First-principles data

| Formula | System | Theory | Remark | Result |
|---|---|---|---|---|
| a-GaZnO (Ga:Zn = 1:5) | Ga atom (neighbours O at 1.84, 1.86, 1.88 and 1.88 Å; nearest metal Zn at 2.95 Å), quenched sample no. 4, free of defects | r²SCAN ΔSCF | not checked against measurements; a learned potential made the glass | core-level Ga 2p binding-energy shift (relative to its element's mean in the defect-free film) 0.16 eV |
| a-InGaO (In:Ga = 1:2) | Ga atom (with a share of the trapped electrons; neighbours O at 1.84, 1.92 and 1.93 Å; nearest metal In at 2.60 Å; 3.58 Å from the defect) at interstitial H (charge -1; as a hydroxyl; nearest metals Ga at 2.4 Å, Ga at 2.5 Å, Ga at 2.6 Å, Ga at 2.6 Å and In at 2.8 Å) | r²SCAN ΔSCF | not checked against measurements; a learned potential made the glass; metals trap two of the electrons, and in HSE06 such forms are almost never as stable as charge +1; includes a lasting rearrangement of the glass; without the cell's charged background, about 0.2 eV higher per unit of positive charge | core-level Ga 2p binding-energy shift (relative to its element's mean in the defect-free film) -0.63 eV |
| InGaZnO₄ in the amorphous state | Ga atom (with a share of the trapped electrons; neighbours O at 1.85, 1.88 and 1.95 Å; nearest metal Zn at 2.50 Å; 1.69 Å from the defect) at an O vacancy with one H 2.2 Å away (charge -1; as H on metal; the missing O was bonded to 1 Ga and 2 Zn; the metals nearest to the vacant site are Zn at 1.6 Å, Ga at 1.7 Å, Zn at 1.7 Å, Zn at 2.7 Å and Zn at 3.3 Å) | HSE06 ΔSCF on r²SCAN geometries | not checked against measurements; a learned potential made the glass; it may ionize in a larger cell; metals trap two of the electrons, and in HSE06 such forms are almost never as stable as charge +1; without the cell's charged background, about 0.2 eV higher per unit of positive charge | core-level Ga 2p binding-energy shift (relative to its element's mean in the defect-free film) -0.85 eV |
| GaAs | substitutional S on the As site adjacent to substitutional Si on the Ga site (S_{As}–Si_{Ga}), charge 0, atom: Ga with 1 S at 2.35 Å and 3 As at 2.43 to 2.45 Å, 2.3 Å from the defect | r²SCAN ΔSCF | such values missed their lab check, which had only other elements; one k-point can split like atoms by about 0.3 eV | core-level Ga 2p binding-energy shift (relative to the perfect crystal) 0.23 eV; initial-state part of the Ga 2p shift (relative to the perfect crystal) 0.17 eV; final-state (screening) part of the Ga 2p shift (relative to the perfect crystal) 0.06 eV |
| In-Ga-Zn oxide (amorphous, 3:2:1 metal atomic ratio) | random atom, without defects | r²SCAN ΔSCF | not checked against measurements; a learned potential made the glass | core-level Ga 2p binding-energy shift (relative to its element's mean in the defect-free film, mean over 16 sites) 0.05 eV; core-level Ga 2p binding-energy shift (relative to its element's mean in the defect-free film, lowest of 16 sites) -0.22 eV; core-level Ga 2p binding-energy shift (relative to its element's mean in the defect-free film, highest of 16 sites) 0.76 eV; scatter (1σ) of the core-level Ga 2p binding-energy shift (over 16 sites) 0.24 eV; core-level Ga 2p binding-energy shift (relative to its element's mean in the defect-free film, mean over the 13 sites where it's bonded to 4 O) 0.07 eV; core-level Ga 2p binding-energy shift (relative to its element's mean in the defect-free film, mean over the 3 sites where it's bonded to 5 O) -0.05 eV |
| amorphous In-Ga oxide (In:Ga = 1:5) | Ga atom (with a share of the trapped electrons; neighbours O at 1.87, 1.89 and 1.91 Å; nearest metal In at 2.74 Å; 1.62 Å from the defect) at an O vacancy (charge 0; the missing O was bonded to 1 In and 2 Ga; nearest metals Ga at 1.6 Å, Ga at 2.1 Å, In at 2.2 Å, Ga at 3.0 Å and Ga at 3.3 Å) | LAK ΔSCF on r²SCAN geometries | not checked against measurements; a learned potential made the glass | core-level Ga 2p binding-energy shift (relative to its element's mean in the defect-free film) -0.37 eV |
| a-GaZnO (Ga:Zn = 5:1) | Ga atom (neighbours O at 1.87, 1.91, 1.93, 1.97 and 1.98 Å; nearest metal Ga at 2.82 Å), quenched sample no. 7, free of defects | HSE06 ΔSCF on r²SCAN geometries | not checked against measurements; a learned potential made the glass | core-level Ga 2p binding-energy shift (relative to its element's mean in the defect-free film) 0.09 eV |
| In-Ga-Zn oxide (amorphous, 1:3:2 metal atomic ratio) | Ga atom (neighbours O at 1.85, 1.87, 1.92 and 1.97 Å; H at 1.75 Å; nearest metal Zn at 2.86 Å; 1.75 Å from the defect) at interstitial H (charge -1; as H on metal; nearest metals Ga at 1.8 Å, Zn at 1.8 Å, Zn at 2.8 Å, In at 2.9 Å and Ga at 3.1 Å) | LAK ΔSCF on r²SCAN geometries | not checked against measurements; a learned potential made the glass; usually not the lowest form at this charge; without the cell's charged background, about 0.2 eV higher per unit of positive charge | core-level Ga 2p binding-energy shift (relative to its element's mean in the defect-free film) -0.45 eV |
| Ga₂O₃ in the amorphous state | Ga atom (with a share of the trapped electrons; neighbours O at 1.95, 1.97 and 2.05 Å; nearest metal Ga at 2.46 Å; 1.43 Å from the defect) at an O vacancy (charge 0; the missing O was bonded to 3 Ga; nearest metals Ga at 1.4 Å, Ga at 1.5 Å, Ga at 2.8 Å, Ga at 3.2 Å and Ga at 3.3 Å) | r²SCAN ΔSCF | not checked against measurements; a learned potential made the glass | core-level Ga 2p binding-energy shift (relative to its element's mean in the defect-free film) 0.04 eV |
| a-InGaO (In:Ga = 1:1) | Ga atom (neighbours O at 1.84, 1.88 and 1.90 Å; H at 1.54 Å; nearest metal In at 3.02 Å; 1.54 Å from the defect) at an O vacancy with one H 3.7 Å away (charge -1; as H on metal; the missing O was bonded to 1 In and 2 Ga; the metals nearest to the vacant site are In at 1.5 Å, In at 2.0 Å, In at 2.4 Å, In at 3.3 Å and Ga at 3.3 Å) | LAK ΔSCF on r²SCAN geometries | not checked against measurements; a learned potential made the glass; it may ionize in a larger cell; metals trap two of the electrons, and in HSE06 such forms are almost never as stable as charge +1; without the cell's charged background, about 0.2 eV higher per unit of positive charge | core-level Ga 2p binding-energy shift (relative to its element's mean in the defect-free film) -0.19 eV |
| a-GaZnO (Ga:Zn = 1:1) | Ga atom (neighbours O at 1.85, 1.92 and 1.96 Å; H at 1.54 Å; nearest metal Ga at 2.91 Å; 1.54 Å from the defect) at interstitial H (charge -1; as H on metal; nearest metals Ga at 1.5 Å, Zn at 2.8 Å, Zn at 2.9 Å, Ga at 3.1 Å and Ga at 3.2 Å) | r²SCAN ΔSCF | not checked against measurements; a learned potential made the glass; usually not the lowest form at this charge; without the cell's charged background, about 0.2 eV higher per unit of positive charge | core-level Ga 2p binding-energy shift (relative to its element's mean in the defect-free film) -0.47 eV |
| Al₂O₃/GaN(0001) | Ga atom (bonded to 3 N at 1.99 to 2.05 Å; 1.8 Å from the defect's centre; 0.6 Å into the GaN from the interface at the Ga face (0001) of GaN) at an O vacancy (charge 0; 1.1 Å into the amorphous Al2O3 from the interface at the Ga face (0001) of GaN) in a stack | HSE06 ΔSCF | atoms' shifts narrowly missed their lab check; one small model of the interface; the glass has partly ordered | core-level Ga 2p binding-energy shift (relative to the mean line inside the GaN without the defect) -0.14 eV |
| amorphous In-Ga-Zn oxide (In:Ga:Zn = 2:3:1) | Ga atom (neighbours O at 1.86, 1.89, 2.01 and 2.17 Å; H at 1.62 Å; nearest metal In at 3.28 Å; 1.62 Å from the defect) at an O vacancy holding one H (charge -1; as H on metal; the missing O was bonded to 2 In and 2 Ga; nearest metals Ga at 1.8 Å, In at 2.4 Å, Ga at 2.5 Å, In at 3.1 Å and In at 3.3 Å) | r²SCAN ΔSCF | not checked against measurements; a learned potential made the glass; it may ionize in a larger cell; metals trap two of the electrons, and in HSE06 such forms are almost never as stable as charge +1; without the cell's charged background, about 0.2 eV higher per unit of positive charge | core-level Ga 2p binding-energy shift (relative to its element's mean in the defect-free film) 0.16 eV |
| In-Ga-Zn oxide (amorphous, 2:1:1 metal atomic ratio) | Ga atom (neighbours O at 1.81, 1.83, 1.83 and 1.86 Å; nearest metal Zn at 2.75 Å), quenched sample no. 8, free of defects | HSE06 ΔSCF on r²SCAN geometries | not checked against measurements; a learned potential made the glass | core-level Ga 2p binding-energy shift (relative to its element's mean in the defect-free film) -0.46 eV |
| a-GaZnO (Ga:Zn = 2:1) | Ga atom (with a share of the trapped electrons; neighbours O at 1.91, 1.93 and 1.96 Å; nearest metal Zn at 2.37 Å; 2.37 Å from the defect) at an O vacancy holding one H (charge -1; as H on metal; the missing O was bonded to 2 Ga and 1 Zn; nearest metals Zn at 1.8 Å, Ga at 1.8 Å, Ga at 2.4 Å, Ga at 3.0 Å and Ga at 3.2 Å) | LAK ΔSCF on r²SCAN geometries | not checked against measurements; a learned potential made the glass; it may ionize in a larger cell; metals trap two of the electrons; without the cell's charged background, about 0.2 eV higher per unit of positive charge | core-level Ga 2p binding-energy shift (relative to its element's mean in the defect-free film) -1.08 eV |
| GaN capped with SiO₂ on its polar surfaces | Ga atom (bonded to 3 N at 1.86 to 1.91 Å; 1.3 Å from the defect's centre; 1.0 Å into the GaN from the interface at the Ga face (0001) of GaN) at a Ga dangling bond (backed by three N) with added Cl (charge +2; 0.1 Å into the amorphous SiO2 from the interface at the Ga face (0001) of GaN) in a stack | HSE06 ΔSCF | atoms' shifts narrowly missed their lab check; one small model of the interface; the passivant doesn't stay bonded at the defect; the defect has rebonded away from its first site | core-level Ga 2p binding-energy shift (relative to the same atom without the defect) 2.40 eV |
| amorphous In-Ga oxide (In:Ga = 2:1) | Ga atom (neighbours O at 1.82, 1.85 and 1.86 Å; H at 1.63 Å; nearest metal Ga at 3.10 Å; 1.63 Å from the defect) at an O vacancy holding two H (charge 0; as two H on metals; the missing O was bonded to 2 In and 2 Ga; nearest metals Ga at 2.0 Å, Ga at 2.0 Å, In at 2.6 Å, In at 2.6 Å and Ga at 3.5 Å) | HSE06 ΔSCF on r²SCAN geometries | not checked against measurements; a learned potential made the glass | core-level Ga 2p binding-energy shift (relative to its element's mean in the defect-free film) 0.42 eV |
| Al₂O₃/In₀.₅Ga₀.₅As(110) | Ga atom (bonded to 3 As at 2.40 to 2.42 Å; 2.6 Å from the defect's centre; 1.4 Å into the In0.5Ga0.5As from the interface) at an As dangling bond (backed by two Ga and one In) with added F (charge 0; 0.9 Å into the In0.5Ga0.5As from the interface) in a stack | PBEsol ΔSCF on HSE06 geometries | atoms' shifts narrowly missed their lab check; one small model of the interface; the alloy is an ordered stand-in | core-level Ga 2p binding-energy shift (relative to the same atom without the defect) -0.14 eV; initial-state part of the Ga 2p shift (relative to the same atom without the defect) 0.04 eV; final-state (screening) part of the Ga 2p shift (relative to the same atom without the defect) -0.18 eV |
| Al₂O₃/Al₀.₂₅Ga₀.₇₅N(0001) | Ga atom (bonded to 4 N at 1.92 to 1.97 Å; 3.7 Å from the defect's centre; 4.1 Å into the Al0.25Ga0.75N from the interface at the N face (000-1) of Al0.25Ga0.75N) at interstitial H (charge -1; 4.8 Å into the Al0.25Ga0.75N from the interface at the N face (000-1) of Al0.25Ga0.75N) in a stack | r²SCAN ΔSCF on HSE06 geometries | atoms' shifts narrowly missed their lab check; one small model of the interface; the glass has partly ordered | core-level Ga 2p binding-energy shift (relative to the mean line inside the Al0.25Ga0.75N without the defect) -0.40 eV |
| In-Ga-Zn oxide (amorphous, 1:3:6 metal atomic ratio) | nearest metal to an H on metal at an O vacancy holding one H (charge +1) | r²SCAN ΔSCF | not checked against measurements; a learned potential made the glass; without the cell's charged background, about 0.2 eV higher per unit of positive charge; some sites include a lasting rearrangement of the glass | core-level Ga 2p binding-energy shift (relative to its element's mean in the defect-free film, mean over 13 sites where that is Ga) 0.18 eV; core-level Ga 2p binding-energy shift (relative to its element's mean in the defect-free film, lowest of 13 sites where that is Ga) -0.19 eV; core-level Ga 2p binding-energy shift (relative to its element's mean in the defect-free film, highest of 13 sites where that is Ga) 0.54 eV; core-level Zn 2p binding-energy shift (relative to its element's mean in the defect-free film, mean over 9 sites where that is Zn) 0.45 eV; core-level Zn 2p binding-energy shift (relative to its element's mean in the defect-free film, lowest of 9 sites where that is Zn) 0.14 eV; core-level Zn 2p binding-energy shift (relative to its element's mean in the defect-free film, highest of 9 sites where that is Zn) 0.70 eV |
| GaN | substitutional Be on the Ga site adjacent to a vacant N site (Be_{Ga}–Va_{N}), charge 0, atom: Ga with 3 N at 1.96 Å, 1.9 Å from the defect | PBEsol ΔSCF on r²SCAN geometries | such values missed their lab check, which had only other elements | core-level Ga 2p binding-energy shift (relative to the perfect crystal) 0.12 eV |